Calculated properties

## 4H-carborundum [P6$_{3}$mc], Sc-O pair (Sc$_{Si}$–O$_{i}$), 4H polytype, charge +1, spin 1, on the quasi-cubic site of Si, about C1 symmetry, nucleus: Si with 4 C at 1.83 to 1.88 Å, 1.83 Å from the atom with the most spin, mean of 2 alike
hybrid DFT (HSE06) results
remark: the ground state is unsure; the isotropic part lacks core polarization
principal ²⁹Si hyperfine value (smallest in size): 12.8 MHz
principal ²⁹Si hyperfine value (middle in size): 13.5 MHz
principal ²⁹Si hyperfine value (largest in size): 13.9 MHz

## wurtzite gallium(III) nitride, substitutional Re on the Ga site (Re$_{Ga}$), defect charge +2, spin magnetic moment 2 μ$_{B}$
DFT (r2SCAN) results
distance from Re to N (the 3 nearest N): 1.93 Å
stretching force constant between Re and N (the 3 nearest N): 16.0 eV/Å²
distance from Re to N (the 4th nearest N): 1.95 Å
stretching force constant between Re and N (the 4th nearest N): 14.7 eV/Å²

## Ir(hfac)(CO)2 adsorbed on Ir(111) precovered with 1.2 hfac per nm², 1.61 nm² cell, hfac: hexafluoroacetylacetonate
RPBE//rev-vdW-DF2 results
remark: the same calculation in rev-vdW-DF2 missed its lab check on clean surfaces
adsorption energy (negative if bound): -0.49 eV
change in adsorption energy from the clean surface (positive if weaker): -0.42 eV

## Si(100)-(2×1), with one NH2 and one H on each dimer, and every NH2 on the same side of the row, band of the torsion of CH3 bonded to C (mixed with the motion of the slab's own bonds; one mode per cell) at the reacting site after the step N-H* + Hf(NEtMe)4 → N-Hf(NEtMe)3* + HNEtMe, 1.2 nm² cell
DFT (PBEsol) results
remark: not checked against measurements; the product may have lower forms; less sure, as it couples to atoms that were held
infrared intensity (per cell, field normal to the surface): 0.5 km/mol

## SiO$_{2}$ (amorphous, surface OH: 4.1 nm⁻²), band of the bend of OH bonded to Si (mixed with the Si-O stretch of OH bonded to Si; motion of the slab's own bonds; the lower in wavenumber of 2 such; 2 modes per cell) at the reacting site after the step O-H* + O-Ru(C5H5)* → (O)2Ru* + CpH (earlier: RuCp2 binds at O-H and loses Cp as CpH), cell area 1.5 nm²
DFT (PBEsol) results
remark: not checked against measurements; one small patch, and a learned potential made the glass; the product may have lower forms
infrared intensity (per cell, field normal to the surface): 110 km/mol

## WS2 [P63/mmc], 2H polytype, in tension along [2-1-10], other stresses relaxed
rev-vdW-DF2 results
remark: not checked against measurements; the structure may change to another form before the highest stress
engineering tensile strain at the peak stress: 21.2 %

## the gas-phase protolysis Ta(NH2)3F2 + NH3 → Ta(NH2)4F + HF
collision-limit rate theory on r2SCAN-D4//ωB97X-D3(BJ) results
remark: the same calculation in ωB97M-V missed its lab check on rates; no saddle was found, and the real rate may be far lower
log10 of an upper bound on the rate constant in cm³ molecule⁻¹ s⁻¹ (100 °C, high-pressure limit): -25.1
log10 of an upper bound on the rate constant in cm³ molecule⁻¹ s⁻¹ (200 °C, high-pressure limit): -21.8
log10 of an upper bound on the rate constant in cm³ molecule⁻¹ s⁻¹ (300 °C, high-pressure limit): -19.6
log10 of an upper bound on the rate constant in cm³ molecule⁻¹ s⁻¹ (400 °C, high-pressure limit): -18.0

## one additional H atom incorporated in an amorphous Ru$_{72}$B$_{28}$ matrix, one cell, ground-state site, nearby Ru at 1.80, 1.91, 1.98 and 2.07 Å
DFT (r2SCAN) results
remark: a learned potential made the glass
vibrational frequency of H in the fixed host (lowest of three modes): 391 cm⁻¹
vibrational frequency of H in the fixed host (middle of three modes): 721 cm⁻¹
vibrational frequency of H in the fixed host (highest of three modes): 1157 cm⁻¹

## B/P co-doped amorphous silica (3 B and 2 P per 14 Si, Si$_{28}$B$_{6}$P$_{4}$O$_{75}$ supercell), reaction Si-O + HCl → Si-Cl + H-O of one molecule with one Si-O bond, one bond chosen as representative, 1.61 Å long, coordination 4 O at the attacked Si and 2 Si at the leaving O, angle at that O 147°
r2SCAN on r2SCAN+rVV10 geometries results
remark: not checked against measurements; the glass is a bond-switching model
energy of the molecule beside the bond before it reacts (relative to the free gas and the empty glass): -0.14 eV

## clean InN(10-10), reaction Ga(C2H5)3(g) → Ga(C2H5)2* + C2H5* (dissociative adsorption; Ga(C2H5)2 goes to the N atom and C2H5 to the In atom) at two bonded surface atoms (bare In and bare N), 1.61 nm² cell
transition-state theory on HSE06-D3(BJ)//r2SCAN+rVV10 results
remark: r2SCAN+rVV10 missed its lab check on barriers
log10 of the rate constant of crossing the barrier in s⁻¹ (from the adsorbed state, 400 °C): 12.0
log10 of the rate constant of crossing the barrier in s⁻¹ (from the adsorbed state, 550 °C): 12.2
log10 of the rate constant of crossing the barrier in s⁻¹ (from the adsorbed state, 700 °C): 12.2

## cobalt disilicide (CoSi$_{2}$) [Fm$\bar{3}$m], single additional In atom, on a Si site, having kicked out the Si atom
DFT (r2SCAN) results
relaxation volume (192-site supercell): 22.3 Å³
distance from the defect atom to the nearest Co atom: 2.44 Å
Bader charge of the In defect atom: 0.52 e

## the gas-phase ligand exchange NbF5 + GeH4 → NbHF4 + GeH3F
transition-state theory with Eckart tunneling on PW6B95-D3(BJ)//ωB97X-D3(BJ) results
remark: not checked against measurements
log10 of the rate constant in cm³ molecule⁻¹ s⁻¹ (100 °C, high-pressure limit): -27.0
log10 of the rate constant in cm³ molecule⁻¹ s⁻¹ (200 °C, high-pressure limit): -24.0
log10 of the rate constant in cm³ molecule⁻¹ s⁻¹ (300 °C, high-pressure limit): -22.0
log10 of the rate constant in cm³ molecule⁻¹ s⁻¹ (400 °C, high-pressure limit): -20.6

## monolayer MoTe$_{2}$ with an adsorbed Co_5 cluster, most stable isomer not lying flat on the surface
r2SCAN+rVV10 results
remark: an atom lies within the surface
shortest Co-Co distance within the cluster: 2.26 Å
shortest distance to a surface Mo atom: 2.37 Å
net Bader charge on the cluster: 0.30 e
net Hirshfeld spin moment on the cluster: 7.6 μB
adhesion energy against the free cluster frozen in this shape (positive if bound): 5.12 eV

## GaN (P63mc) with F on 1.39% of the N sites (6.1×10²⁰ cm⁻³), periodic array of neutral dopants, at the undoped r2SCAN lattice, third-lowest competing form, site symmetry 3m
DFT (r2SCAN) results
remark: not checked against measurements
energy relative to the preferred form with site symmetry m: 0.40 eV
mean nearest-neighbor distance of F: 2.162 Å
shortest nearest-neighbor distance of F: 1.837 Å
longest nearest-neighbor distance of F: 2.270 Å
displacement of F from the lattice site: 0.70 Å

## diamond (carbon), O-vacancy pair (O$_{C}$–V$_{C}$), total magnetic moment 0 μB for q = +2 and 1 μB for q = +1
DD-r2SCAN results
remark: may be a broken-symmetry spin state; such values missed their lab check
relaxation energy (charge +2, from the geometry of charge +1): 0.12 eV
Huang Rhys factor (charge +2, from the geometry of charge +1): 1.4
effective phonon energy (charge +2, along the +2/+1 configuration coordinate): 86 meV
relaxation energy (charge +1, from the geometry of charge +2): 0.13 eV
Huang Rhys factor (charge +1, from the geometry of charge +2): 1.4
effective phonon energy (charge +1, along the +2/+1 configuration coordinate): 89 meV

## [SiO(C$_{7}$H$_{4}$O$_{3}$)(OH)$_{2}$]²⁻ in aqueous solution, tetrahedral, singlet, ligand bound by 1 phenolic O; ligand, in any protonation state: salicylate
B3LYP-D4/C-PCM with no outer waters results
highest harmonic wavenumber: 3821 cm-1

## gallium(II) selenide (GaSe) [P6$_{3}$/mmc], in the beta-GaS crystal structure
r2SCAN+rVV10 results
Bader charge of Se (on the site beside 3 Ga): -0.73 e
Bader charge of Ga (on the site beside 1 Ga and 3 Se): 0.73 e

## gaseous PbH4, name: lead tetrahydride
binary-encounter-Bethe (BEB) theory on G0W0 levels//ωB97X-D3(BJ) results
remark: not checked against measurements; too low, as an outer core shell is left out
electron-impact ionization rate coefficient (Maxwellian electrons, kT = 2 eV): 1.8e-16 m³/s
electron-impact ionization rate coefficient (Maxwellian electrons, kT = 3 eV): 1.6e-15 m³/s
electron-impact ionization rate coefficient (Maxwellian electrons, kT = 5 eV): 1.1e-14 m³/s
electron-impact ionization rate coefficient (Maxwellian electrons, kT = 10 eV): 5.2e-14 m³/s

## β-Si3N4(0001) with 6.0 OH and 6.0 NH per nm², surface O atom (bonded to Si; accepting 3 H bonds from N; level with the adsorbate-free surface's top heavy atom) beside reacted Ta(NtBu)(NEt2)3 (turned into C16H40N4Ta (with H from the slab, with no bond to the surface)), coverage 0.67 per nm²
r2SCAN ΔSCF on r2SCAN+rVV10 geometries results
remark: its lab check passed, but had no case like this; the surface is metastable, as it has a lower form; other products may be lower
core-level O 1s binding energy (from the vacuum level of the adsorbate-free surface, calibrated to one measured line): 535.06 eV

## hydroxylated w-ZnO(10$\bar{1}$0) (3.0 terminal OH, 3.0 bridging OH and 3.0 H$_{2}$O per nm²), reaction O-H* + Ta(NMe2)5 → O-Ta(NMe2)4* + HNMe2 (first ligand exchange), 1.34 nm² surface cell
rev-vdW-DF2//r2SCAN+rVV10 results
remark: r2SCAN+rVV10 missed its lab check on barriers; a barrierless path may exist; the path ends above the lowest product, and the step's own rise may be far lower
overall barrier (largest rise from any state to a later one, desorption included): 0.75 eV

## the reaction CH3CH(CH3)O* → CH3CHCH3* + O* on N/Ti-terminated TiN(100)
optB88-vdW//rev-vdW-DF2 results
remark: the same calculation in rev-vdW-DF2 missed its lab check
activation barrier from the adsorbed reactant: 1.70 eV

## a single In adatom at a B step (with a triangular microfacet) of Ag(111)
transition-state theory on RPBE with r2SCAN+rVV10's prefactor results
remark: the same calculation in r2SCAN+rVV10 missed its lab check on barriers; the prefactor is assumed, and may be tenfold off
rate per path of descending the step by exchange (25 °C): 2e+10 s⁻¹
rate per path of descending the step by exchange (100 °C): 4.3e+10 s⁻¹

## Ge(100)-2×1 with the dangling bond of every dimer atom saturated by one H, etch step (*Ge)Ge(OH)3 + H2O(g) → *GeH + Ge(OH)4(g) (H2O breaking the last Ge-Ge back bond; once the site has reacted with 2 H2O), 1.28 nm² surface cell
rev-vdW-DF2//r2SCAN+rVV10 results
remark: not checked against measurements
adsorption energy before reaction (negative if bound): -0.45 eV

## O-deficient site (V_O) with 2 H added, close to the monoclinic HfO$_{2}$(001)/a-SiO$_{2}$ interface, 0.2 Å from interface 1 in m-HfO$_{2}$
DFT (r2SCAN) results
remark: one site in one model; the defect moves or rebonds away from this site; the passivant doesn't stay bonded at the defect; not checked against measurements
binding energy (positive if bound) relative to 2 free H atoms (Fermi level at the VBM of monoclinic HfO2): 9.25 eV
binding energy (positive if bound) relative to 2 free H atoms (Fermi level at mid-gap of monoclinic HfO2): 4.67 eV